Calculated properties

PBEsol predicts that Cu3InSnBi in R3 (on the lattice of Au3InSnBi) has a theoretical band gap of 0.00 eV. r2SCAN gives PdAl2 in Fm-3m (at 4 GPa) a theoretical band gap of 0.00 eV. evGW0@r2SCAN predicts that AgBC4N4 in P-43m has a theoretical band gap of 7.88 eV. OFR2 predicts that Pt2Au7 in #162 has a theoretical band gap of 0.00 eV. HSE12 predicts that IrNiAg3Ru2 in Cm has a theoretical band gap of 0.00 eV. TASK predicts that CrZr4N5 in #166 (uniaxial strain ∥ [0001]: +2.4%) has a theoretical band gap of 0.00 eV. sX-LDA predicts that K3SiTe3 in C2/m has a theoretical band gap of 2.10 eV. r2SCAN gives NiPt4Co5 in #156 a theoretical band gap of 0.00 eV. rVV10 predicts that C10H9N3 in #2 has a theoretical band gap of 2.43 eV. revTPSS gives TiMo3 in Fm-3m (at 5 GPa) a theoretical band gap of 0.00 eV. OFR2 predicts that CuPtNiTi in #47 (at a pressure of 6 GPa) has a theoretical band gap of 0.00 eV. HSE06 gives Zr5Ge in #189 a theoretical band gap of 0.00 eV.